Calculated properties

half-Heusler MgCuSb (100), outermost layer a half layer of Cu, subsurface MgSb by DFT (r2SCAN) => outward displacement of the outermost Cu atoms relative to the slab centre -0.56 Å
BaSeO$_3$ (10$\bar{1}$) (P2$_1$/m, No. 11), outermost layer Se, subsurface 2 O by DFT (r2SCAN) => outward displacement of the outermost Se atoms relative to the slab centre 0.09 Å
HfAu$_4$In (20$\bar{1}$) (C2/m, No. 12), outermost layer a half layer of Au$_2$In, subsurface HfAu$_2$ by DFT (r2SCAN) => outward displacement of the outermost Au atoms relative to the slab centre -0.20 Å, outward displacement of the outermost In atoms relative to the slab centre -0.12 Å
La$_2$FeAlO$_6$ (11$\bar{2}$0) (R$\bar{3}$, No. 148), outermost layer O, subsurface O and O by r2SCAN+U => outward displacement of the outermost O atoms relative to the slab centre -0.25 Å
Zr$_2$InN (10$\bar{1}$1) (R$\bar{3}$m, No. 166), outermost layer a half layer of N, subsurface Zr by DFT (r2SCAN) => outward displacement of the outermost N atoms relative to the slab centre -0.23 Å
PrAuSb$_2$ (112) (P4/nmm, No. 129), outermost layer Sb, subsurface Pr$_2$Au$_2$Sb$_2$ by r2SCAN+rVV10 => outward displacement of the outermost Sb atoms relative to the slab centre 0.23 Å
BaAg$_6$F$_{12}$ (10$\bar{1}$1) (R$\bar{3}$m, No. 166), outermost layer Ag (out of AgF$_2$), subsurface 2 F (out of AgF$_2$) and 2 F by DFT (r2SCAN) => outward displacement of the outermost Ag atoms relative to the slab centre -0.42 Å
GdNiZn (10$\bar{1}$0) (P$\bar{6}$2m, No. 189), outermost layer Gd, subsurface Ni by DFT (r2SCAN) => outward displacement of the outermost Gd atoms relative to the slab centre -0.17 Å